Computed values

| crystal | symmetry | method | colour parameter L* | redness (a*) | colour coordinate b* | CIELAB chroma |
|---|---|---|---|---|---|---|
| monoclinic Pd₇InBi₂As₂ | C2/m, #12 | r²SCAN | 85 | 0.00 | 4 | 4 |
| monoclinic ScHfTa₂C₄ | P2/m, #10 | r²SCAN | 69 | -2 | -1 | 3 |
| LaZrIn6 | P4/mmm | r²SCAN | 85 | -2 | 4 | 4 |
| orthorhombic ZrNi₆Zn₆ | Immm, #71 | r²SCAN | 83 | 1 | 6 | 6 |
| orthorhombic Hf₃Ni₄P₄ | Immm, #71 | r²SCAN | 74 | -1 | 3 | 3 |
| Nb2RhAu2 | Immm | r²SCAN | 79 | 0.00 | 0.00 | 0.00 |
| orthorhombic SrCaZn₂ | Amm2, #38 | r²SCAN | 85 | 0.00 | 7 | 7 |
| W4Mo5 | I4/mmm | r²SCAN | 80 | 1 | 1 | 1 |
| orthorhombic Sc₆CuC₄ | Cmcm, #63 | r²SCAN | 73 | -3 | 3 | 4 |
| orthorhombic Mg₂CuGa | Cmcm, #63 | r²SCAN | 86 | -1 | -3 | 3 |
| ZrPd5Sn | P4/mmm | r²SCAN | 84 | -3 | 4 | 5 |
| tetragonal V₄W₄Mo₃ | I4/mmm, #139 | r²SCAN | 80 | 2 | 0.00 | 2 |
| Ca2MgIr4Sn3 | P-4m2 | r²SCAN | 79 | 2 | 2 | 3 |
| Sr2RhPd3Ga4 | P-4m2 | r²SCAN | 85 | -1 | 10 | 10 |
| hexagonal BaPt₃Ag₂ | P6/mmm, #191 | r²SCAN | 80 | 0.00 | 3 | 3 |
| tetragonal Y₅PtTe₄ | I4/mmm, #139 | r²SCAN+rVV10 | 54 | 1 | -12 | 12 |
| tetragonal Y₂Ir₄AlSi₃ | P4̄m2, #115 | r²SCAN | 76 | 3 | 1 | 3 |
| La2PdSi3 | Fmmm | r²SCAN | 73 | 0.00 | 2 | 2 |
| cubic Sr₃Ca | Pm3̄m, #221 | r²SCAN | 89 | -4 | 12 | 13 |
| orthorhombic Pd₅AuIn₆ | Cmmm, #65 | r²SCAN | 80 | 0.00 | 4 | 4 |
| hexagonal ZrNbRh₆ | P6₃/mmc, #194 | r²SCAN | 81 | -1 | -3 | 3 |
| W2CrAl | Immm | r²SCAN | 80 | 0.00 | 0.00 | 0.00 |
| cubic CaYRh₄ | F4̄3m, #216 | r²SCAN | 85 | 3 | 9 | 9 |
| tetragonal Y₂CoAl₄Si₂ | I4/mmm, #139 | r²SCAN | 73 | 2 | 1 | 3 |
| IrBi4 | I41/a | r²SCAN+rVV10 | 78 | 3 | -2 | 4 |
| tetragonal YNiGa₆ | P4/mmm, #123 | r²SCAN | 82 | -2 | 1 | 2 |
| hexagonal BaRh₆Ge₄ | P6̄m2, #187 | r²SCAN | 78 | 1 | 5 | 5 |
| orthorhombic SrCa₂Ir | Pnma, #62 | r²SCAN | 75 | 2 | 1 | 2 |
| tetragonal Ca₂Ag₇Zn | P4̄m2, #115 | r²SCAN | 91 | 0.00 | 4 | 4 |
| tetragonal Cr₂NiIr | P4/mmm, #123 | r²SCAN | 84 | -5 | -1 | 6 |
| monoclinic NiBi₂ | C2/m, #12 | r²SCAN | 81 | 0.00 | 1 | 1 |
| tetragonal Au₄Sb | I4/m, #87 | r²SCAN | 87 | -1 | 4 | 4 |